Simulation summary

zinc-blende InSb [F-43m], (110) surface, 6.9 Å film | r2SCAN+rVV10 | conduction band minimum below the vacuum level 4.5 eV; vs lab value: electron affinity = 4.59 eV (single crystal, (110) face, photoelectric threshold minus gap)
CdHg$_{2}$Se$_{6}$Zn$_{3}$ [No. 8], (010) surface, 12.7 Å slab | HSE06@PBE | conduction band minimum below the vacuum level 4.5 eV
ordered Zr$_{0.5}$Hf$_{0.5}$O$_{2}$ [No. 11], (010) surface, 5.2 Å slab | PBEsol | conduction band minimum below the vacuum level 2.4 eV
zinc-blende GaN, (110) surface, 8.1 Å slab | PBEsol | conduction band minimum below the vacuum level 4.3 eV; vs lab value: GaN (wurtzite, P63mc): electron affinity = 4.1 eV (298 K)
α-O$_{5}$V$_{2}$, (010) surface, 11.7 Å slab | PBEsol | conduction band minimum below the vacuum level 5.4 eV; vs lab value: O5V2 (Pmmn): electron affinity = 6.46 eV
CaFH [No. 216], (110) surface, 7.7 Å slab | HSE06@PBE | conduction band minimum below the vacuum level 0.8 eV
As$_{2}$GaIn$_{2}$N [No. 44], (100) surface, 7.7 Å slab | PBE+D4 | conduction band minimum below the vacuum level 4.1 eV
S$_{2}$Sn, 2D sheet | PBEsol | conduction band minimum below the vacuum level 5.2 eV